transition-state theory on rev-vdW-DF2//r²SCAN+rVV10 run on α-cristobalite SiO2(101) with 4.9 single silanols per nm², reaction O-WF5* + AcOH → O-WF4(OAc)* + HF (co-reactant's ligand exchange; following O-H* + WF6 → O-WF5* + HF; the grafted W is bonded to one O of the surface), 1.63 nm² cell (remark: r2SCAN+rVV10 missed its lab check on barriers; a lower path may exist; the products lie above the transition state) finished: log10(k/s⁻¹) from the adsorbed state at 300 °C = 2.4, log10(k/s⁻¹) from the adsorbed state at 400 °C = 3.7
transition-state theory on HSE06-D3(BJ)//r²SCAN+rVV10 with a CCSD(T) cluster correction run on β-Si3N4(0001) with 6.0 OH and 6.0 NH per nm², etch step (*N)2(*NH)Si(OH) + HF(g) + NH3(g) → (*N)2(*NH)SiF + H2O(g) + NH3(g) (HF replacing OH, with NH3 as the proton's relay), 1.50 nm² cell (remark: r2SCAN+rVV10 missed its lab check on barriers; a higher saddle may lie on the way; a lower path may exist; a proton is already shared or passed in the adsorbed state; the saddle covers only a later part of the step; the surface is metastable, as it has a lower form) finished: log10(k/s⁻¹) for barrier crossing from the adsorbed state at 25 °C = -12.4, log10(k/s⁻¹) for barrier crossing from the adsorbed state at 250 °C = -1.6, log10(k/s⁻¹) for barrier crossing from the adsorbed state at 600 °C = 4.2
transition-state theory on rev-vdW-DF2//r²SCAN+rVV10 run on H-terminated Si(100)-(2×1) with one H per dimer atom, reaction Si-H* + Y(MeCp)3 → Si-Y(MeCp)2* + MeCpH (ligand exchange on a hydrogen-ended surface), cell area 1.18 nm² (remark: not checked against measurements; the products lie above the transition state) finished: log10(k/s⁻¹) from the adsorbed state at 100 °C = -0.9, log10(k/s⁻¹) from the adsorbed state at 200 °C = 1.8, log10(k/s⁻¹) from the adsorbed state at 300 °C = 3.6, log10(k/s⁻¹) from the adsorbed state at 400 °C = 4.8
transition-state theory on r²SCAN+rVV10 run on hydroxylated α-Al2O3(0001) surface bearing 15.3 bridging OH per nm², reaction O-H* + B(OiPr)3 → O-B(OiPr)2* + iPrOH (first ligand exchange), cell area 1.37 nm² (remark: this method missed its lab check on barriers; a higher saddle may lie on the way; a lower path may exist) finished: log10(k/s⁻¹) from the adsorbed state at 100 °C = -4.6, log10(k/s⁻¹) from the adsorbed state at 200 °C = -0.9, log10(k/s⁻¹) from the adsorbed state at 300 °C = 1.5, log10(k/s⁻¹) from the adsorbed state at 400 °C = 3.2
transition-state theory on HSE06-D3(BJ)//r²SCAN+rVV10 run on hydroxyl-terminated β-Ga2O3(010), 5.8 terminal OH and 5.8 bridging OH per nm², reaction O-GaEt2* + H2O2 → O-GaEt(OEt)* + H2O (oxidant's insertion; following O-H* + GaEt3 → O-GaEt2* + C2H6; the grafted Ga is bonded to one O and one OH of the surface), 1.37 nm² supercell (remark: not checked against measurements; a higher saddle may lie on the way; a lower path may exist; a structure isn't fully relaxed; the barrier may be largely the molecule's release from another site) finished: log10(k/s⁻¹) from the adsorbed state at 400 °C = 0.7
transition-state theory on r²SCAN+rVV10 run on hydrogen-covered AlN(0001), reaction AlCH3(g) + H* → AlH(CH3)* (insertion in a surface bond) at a surface Al atom, three-quarters of the surface atoms H-terminated, A = 1.00 nm² per cell (remark: not checked against measurements) finished: log10(k/s⁻¹) from the adsorbed state at 1100 °C = 8.0, log10(k/s⁻¹) from the adsorbed state at 1350 °C = 8.8, log10(k/s⁻¹) from the adsorbed state at 1600 °C = 9.4
transition-state theory on HSE06-D3(BJ)//r²SCAN+rVV10 run on amorphous Ta2O5 with 4.7 OH/nm², reaction O-H* + O-AlCl2* → (O)2AlCl* + HCl (later ligand exchange; following O-H* + AlCl3 → O-AlCl2* + HCl; the grafted Al is bonded to one O and two OH of the surface), 1.27 nm² supercell (remark: r2SCAN+rVV10 missed its lab check on barriers; one patch of a glass that a learned potential made; the products lie above the transition state) finished: log10(k/s⁻¹) at 100 °C = -0.7, log10(k/s⁻¹) at 200 °C = 2.2, log10(k/s⁻¹) at 300 °C = 4.1, log10(k/s⁻¹) at 400 °C = 5.5
transition-state theory on RPBE//r²SCAN+rVV10 run on otherwise clean GaAs(001) with the α variant of the centred 4×4 reconstruction, reaction C2H5* + H* → C2H6(g) (recombinative desorption) at the two atoms of one dimer (Ga-C2H5 and As-H), central dimer of the block, 1.28 nm² surface cell (remark: r2SCAN+rVV10 missed its lab check on barriers; the surface rearranged as it relaxed) finished: log10(k/s⁻¹) at 400 °C = 2.9, log10(k/s⁻¹) at 550 °C = 4.7, log10(k/s⁻¹) at 700 °C = 6.0
transition-state theory on rev-vdW-DF2//r²SCAN+rVV10 run on bare Pt(111) facet, reaction WF5* → WF4* + F* (further dissociation; following WF6 → WF5* + F*; the grafted W is bonded to one Pt of the surface), 1.07 nm² supercell (remark: not checked against measurements; its electronic state is in doubt) finished: log10(k/s⁻¹) at 100 °C = -0.1, log10(k/s⁻¹) at 200 °C = 2.5, log10(k/s⁻¹) at 300 °C = 4.1, log10(k/s⁻¹) at 400 °C = 5.3
transition-state theory on RPBE//r²SCAN+rVV10 run on otherwise unpassivated GaSb(110) surface, reaction In(CH3)2* → InCH3* + CH3* (decomposition of an adsorbed fragment; the group's CH3 moves to a surface Ga atom that is three or more bonds from its site, and its In atom bonds to a surface Ga atom that is bonded to its site) at two bonded surface atoms (Ga-CH3 and Sb-In(CH3)2), 1.58 nm² supercell (remark: r2SCAN+rVV10 missed its lab check on barriers; the surface rearranged as it relaxed) finished: log10(k/s⁻¹) at 400 °C = 7.9, log10(k/s⁻¹) at 550 °C = 9.0, log10(k/s⁻¹) at 700 °C = 9.7
transition-state theory on r²SCAN+rVV10 run on hydroxylated hexagonal La2O3(0001), with 10.0 OH per nm², reaction O-Ta(NtBu)(NEt2)2* + H2O → O-Ta(NtBu)(NEt2)(OH)* + HNEt2 (co-reactant's ligand exchange; following O-H* + Ta(NtBu)(NEt2)3 → O-Ta(NtBu)(NEt2)2* + HNEt2; the grafted Ta is bonded to one O and one OH of the surface), 1.20 nm² cell (remark: this method missed its lab check on barriers; the barrier may be largely the molecule's release from another site; the products lie above the transition state) finished: log10(k/s⁻¹) from the adsorbed state at 100 °C = 11.0, log10(k/s⁻¹) from the adsorbed state at 200 °C = 11.4, log10(k/s⁻¹) from the adsorbed state at 300 °C = 11.7, log10(k/s⁻¹) from the adsorbed state at 400 °C = 11.9
transition-state theory on HSE06-D3(BJ)//r²SCAN+rVV10 run on otherwise clean Ge(111)-(2×2) with adatoms, reaction Cl* + H* → HCl(g) (recombinative desorption) at an adatom and the nearest rest atom (Ge-Cl and Sn-H), 1.66 nm² supercell (remark: r2SCAN+rVV10 missed its lab check on barriers) finished: log10(k/s⁻¹) at 300 °C = 3.3, log10(k/s⁻¹) at 400 °C = 4.8, log10(k/s⁻¹) at 500 °C = 5.9
transition-state theory on HSE06-D3(BJ)//r²SCAN+rVV10 with a ωB97M-V cluster correction run on otherwise hydrogen-covered diamond (111) surface, reaction PH2* → PH* + H* (decomposition of an adsorbed fragment; the group's H moves to a surface C atom that is two bonds from its site) at two neighbouring top atoms (C-PH2 and bare C), cell area 0.88 nm² (remark: r2SCAN+rVV10 missed its lab check on barriers) finished: log10 of the barrier-crossing rate constant (k in s⁻¹) at 700 °C = 10.7, log10 of the barrier-crossing rate constant (k in s⁻¹) at 900 °C = 11.1, log10 of the barrier-crossing rate constant (k in s⁻¹) at 1100 °C = 11.3
transition-state theory on RPBE//r²SCAN+rVV10 run on H/Ge(111) at a coverage of one H on every top-layer Ge atom, etch step (*Ge)SiH(OH)2 → *GeH + Si(OH)2(g) (Si(OH)2 leaving), cell area 1.25 nm² (remark: r2SCAN+rVV10 missed its lab check on barriers; the group first parts from its back bond) finished: log10 of the barrier-crossing rate constant in s⁻¹ at 25 °C = -17.5, log10 of the barrier-crossing rate constant in s⁻¹ at 250 °C = -4.4, log10 of the barrier-crossing rate constant in s⁻¹ at 600 °C = 2.6
transition-state theory on rev-vdW-DF2//r²SCAN+rVV10 run on otherwise clean Si0.5Ge0.5(001)-(2×1) coherently strained to Si (−2.0% strain), reaction SnH3* → SnH2* + H* (decomposition of an adsorbed fragment; the group's H moves to a surface Si atom that is three or more bonds from its site, and its Sn atom bonds to a surface Si atom that is two bonds from its site) at the two atoms of one dimer (Si-SnH3 and Si-H), 2.36 nm² supercell (remark: r2SCAN+rVV10 missed its lab check on barriers; a state with two lone dangling bonds may have a lower, spin-polarized form; one random arrangement of the alloy) finished: log10(k/s⁻¹) at 400 °C = 10.5, log10(k/s⁻¹) at 600 °C = 11.0, log10(k/s⁻¹) at 800 °C = 11.2, log10(k/s⁻¹) at 1000 °C = 11.4
transition-state theory on rev-vdW-DF2//r²SCAN+rVV10 run on hydrogen-covered InN(000-1), reaction Mg(C5H5)2(g) + H* → MgC5H5* + C5H6(g) (exchange with a surface group; the molecule's C atom bonds to the surface group's H atom, and the rest of the molecule stays on the surface) at a surface N atom, three-quarters of the surface atoms H-terminated, A = 1.30 nm² per cell (remark: not checked against measurements; a lower path may exist; the saddle may be that of another motion) finished: log10(k/s⁻¹) from the adsorbed state at 400 °C = 3.8, log10(k/s⁻¹) from the adsorbed state at 550 °C = 5.5, log10(k/s⁻¹) from the adsorbed state at 700 °C = 6.6
transition-state theory on ωB97M-V//r²SCAN+rVV10 run on clean InAs(110), reaction H2S → SH* + H* (dissociative adsorption), 1.57 nm² supercell (remark: r2SCAN+rVV10 missed its lab check on barriers) finished: log10(k/s⁻¹) from the adsorbed state at 300 °C = 4.3, log10(k/s⁻¹) from the adsorbed state at 400 °C = 5.5
transition-state theory on rev-vdW-DF2//r²SCAN+rVV10 run on rutile-structured SnO2(110) after surface fluorination to 9.3 F/nm², ligand transfer F* + Hhfac → hfac* + HF, which hands hfac to a top Sn atom (originally bonded to 5 O and 1 F), 1.29 nm² supercell (remark: r2SCAN+rVV10 missed its lab check on barriers; a lower path may exist; sensitive to the slab's thickness; the products lie above the transition state) finished: log10(k/s⁻¹) from the adsorbed state at 150 °C = 1.4, log10(k/s⁻¹) from the adsorbed state at 250 °C = 3.5, log10(k/s⁻¹) from the adsorbed state at 350 °C = 4.9